{"compound": "Ac3BSe6", "space_group": "Cmc21", "system": "As on Se's site", "method": "the study of a defect (r2SCAN, against HSE06's band edges)", "defect's formation energy in mid-gap, under the growth that favours it [eV]": 2.57}